First-principles data

- SiSSe (space group Ima2): r²SCAN+rVV10 (remark: doubtful: it relaxed to a cell whose proportions differ from the given one's by over 8%) computed band gap 2.53 eV
- MnAlF5 (space group Immm): DFT-HSE06 computed band gap 5.82 eV